HfSSe (space group P2/m, monoclinic), nanosheet, 3 layers; PBE+D3(BJ); electron affinity (EA) 5.25 eV
hafnium pentatelluride (HfTe5), S-on-Te substitution (S_{Te}) (next to 2 Hf and 1 Te) in a sheet, 5% S; DFT-HSE06 (remark: doubtful: the k-points may have missed a band edge, or a crossing of bands); electron affinity (EA) 4.40 eV
2H-CuScO2 (11-20) surface, 4.9 Å film; r²SCAN+D3(BJ); electron affinity (EA) 1.87 eV
In3AsSb2 (1 0 0) surface (space group I-4m2, tetragonal), 4.5 Å film; DFT (LDA); electron affinity (EA) 4.19 eV
Sn2SSe (space group Pmc21), sheet, 2 layers; DFT-PBE (remark: doubtful); electron affinity (EA) 3.64 eV
Bi3Sb2AsSe3Te6, sheet; HSEsol (remark: doubtful); electron affinity (EA) 4.87 eV
baddeleyite-type TaNO (0 0 1) surface, 10.3 Å film; DFT-PBE; electron affinity (EA) 5.06 eV
ruthenium palladium germanide RuPdGe2 (space group P21, monoclinic), (1 0 0) surface plane, 9.8 Å film; DFT-PBE; electron affinity (EA) 4.35 eV
Sn2Ge2SSe3 (space group Pm, monoclinic), nanosheet, 2 layers; HSE06@PBE (remark: doubtful); electron affinity (EA) 3.92 eV
LiSbO2 (space group P4mm, tetragonal), nanosheet, 4 layers; HSE06@PBE (remark: doubtful); electron affinity (EA) 3.41 eV
rutile (titanium dioxide), (0 0 1) surface plane, 5.9 Å film; DFT-PBE; electron affinity (EA) 4.16 eV [observed: TiO2 (rutile, P42/mnm): electron affinity 4 eV (single crystal, vacuum-reduced n-type, derived using Au work function 4.9 eV, Au Schottky barrier height)]
CdZnCl4 (space group C2/m), sheet, 2 layers; DFT (LDA); electron affinity (EA) 4.39 eV
tetradymite-type Sb2SeTe2 (space group R-3m, rhombohedral), nanosheet, 1 layer; HSE03; electron affinity (EA) 4.18 eV
rutile tin dioxide (1 1 0) surface (space group P42/mnm, tetragonal), 13.5 Å film; TPSS; electron affinity (EA) 6.46 eV [observed: SnO2 (P42/mnm): electron affinity 4.9 eV]
zinc-blende beryllium telluride (1 1 0) surface, 17.8 Å film; HSE06@PBE; electron affinity (EA) 3.32 eV
Al3P2As (1 0 0) surface (space group Pmn21, orthorhombic), 7.9 Å film; DFT (LDA); electron affinity (EA) 4.47 eV